Simulation summary

r2SCAN meta-GGA gives an O atom (neighbours In at 2.12 Å (which has 5 O), In at 2.13 Å (5 O), In at 2.28 Å (5 O), In at 2.45 Å (5 O); 2.85 Å from the defect) at an O vacancy (charge +1; the missing O was bonded to 2 In, 1 Ga and 1 Zn; nearest metals In at 2.1 Å, Zn at 2.3 Å, In at 2.6 Å, In at 3.2 Å and Ga at 3.2 Å) in a-In–Ga–Zn–O with cation ratio In:Ga:Zn = 5:1:3 (remark: not checked against measurements; a learned potential made the glass; it may ionize in a larger cell; this form is never the stable one in HSE06) an isotropic ¹⁷O hyperfine coupling of -61.3 MHz, a principal ¹⁷O hyperfine value (smallest in size) of -55.1 MHz, a principal ¹⁷O hyperfine value (middle in size) of -55.2 MHz and a principal ¹⁷O hyperfine value (largest in size) of -73.6 MHz.

HSE06 on r²SCAN geometries gives an O atom (neighbours In at 2.04 Å (which has 4 O), In at 2.11 Å (6 O), In at 2.15 Å (5 O); 3.33 Å from the defect) at an O vacancy (charge +1; the missing O was bonded to 4 In; nearest metals In at 2.0 Å, In at 2.3 Å, In at 2.6 Å, In at 3.4 Å and In at 3.9 Å) in amorphous indium gallium oxide with an atomic In:Ga ratio of 3:1 (remark: not checked against measurements; a learned potential made the glass; it may ionize in a larger cell; this form is never the stable one in HSE06) an isotropic ¹⁷O hyperfine coupling of -37.2 MHz, a principal ¹⁷O hyperfine value (smallest in size) of -27.1 MHz, a principal ¹⁷O hyperfine value (middle in size) of -27.7 MHz and a principal ¹⁷O hyperfine value (largest in size) of -56.8 MHz.